[HSE06-D3(BJ)//r2SCAN+rVV10] otherwise clean AlSb(110), reaction AsH3(g) + CH3* → AsH2* + CH4(g) (exchange with a surface group; the molecule's H atom bonds to the surface group's C atom, and the rest of the molecule stays on the surface) at a surface Al atom, a neighbouring Sb bears H, 1.61 nm² cell (remark: not checked against measurements): ΔE_ads before reaction (negative if bound) = -1.10 eV, reaction energy ΔE, separated reactants → separated products = -0.93 eV, E(adsorbed products) − E(separated reactants), before desorption = -1.22 eV, desorption energy of the gaseous product = 0.29 eV
[HSE06-D3(BJ)//r2SCAN+rVV10] OH-terminated α-quartz SiO2(0001) (geminal silanols, 9.7 OH/nm²), etch step (*O)SiF3 + PF3(g) → *OPF2 + SiF4(g) (PF3 breaking the last Si-O back bond; once the site has reacted with 1 HF), simulation cell of 1.44 nm² (remark: not checked against measurements): energy of adsorption before reaction (negative = favourable) = -0.19 eV, overall reaction energy (isolated reactants to isolated products) = 0.37 eV, ΔE on going from isolated reactants to isolated products at the preferred site among those tested = 0.08 eV, reaction energy ΔE_r (free reactants to adsorbed products, desorption excluded) = 0.10 eV